Calculated properties

Formula & System & Theory & Remark & Segregation energy from substitutional solution in the IrAl bulk (negative when the solute is bound) [eV] \\
\hline
IrAl(110)/SiO$_{2}$(0001) coincidence interface (α-quartz, O-terminated), Cu on Al site & solute on the most open Al site, one per 1.27 nm², 10:6 cell match, 0° rotation, SiO$_{2}$ strain 1.4% and -0.6% & r²SCAN & not checked against measurements; an idealized interface, with no sites tried inside the SiO2; the partner has distorted; the host has moments that may be an artifact & 0.84 \\
S substituting for Ir at the Σ5 (310)[001] symmetric tilt grain boundary in IrAl with the CsCl structure & Ir substitutional site, 0.9 Å off the boundary plane, 1 solute/0.85 nm² & r²SCAN & not checked against measurements & -1.59 \\
Cl-for-Al substitution at the CSL interface of IrAl(110) and WC-type TaN(0001) (Ta-terminated) & substitutional at the Al site under greatest compression, 1.14 nm² per solute, 9:16 supercell matching, rotation 5.9°, in-plane strain in TaN of -0.4% and -4.2% & r²SCAN & not checked against measurements; an idealized interface, with no sites tried inside the TaN & 0.69 \\